formula & symmetry & theory & result \\
\hline
tetragonal AlCrSbO6 & P4_2nm, #102 & r2SCAN+U & calculated density 5.50 g/cc; formation energy with respect to competing phases 21 meV per atom \\
Ga$_{11}$In$_{12}$Ge$_2$P$_{23}$ & Pm & r2SCANh & theoretical E$_{gap}$ 0.62 eV \\
Ba8Fe3GaS16 & Pm & r2SCAN+rVV10 & heat of formation -1.65 eV per atom \\
antifluorite Mg$_2$C & - & a search for surface states (r2SCAN) & theoretical surface E$_g$ with a semi-local functional 1.07 eV \\